crystal & space group & method & result & expt. \\
\hline
MgCuP & F-43m & r²SCAN+rVV10 & net magnetic moment 0.0 μB per atom & - \\
P$_{40}$Si$_3$Sr$_{21}$Zn$_{41}$ & P3, no. 143 & LAK & density 4.35 g/cm³; energy above competing phases 17 meV/atom & - \\
AlB$_{12}$Be$_2$Y & C2/c, no. 15 & r2SCAN & shear modulus 182 GPa; Young's modulus 415 GPa & - \\
B1 FNa & - & HSE06 & theoretical least direct gap 8.63 eV & band gap = 11.5 eV \\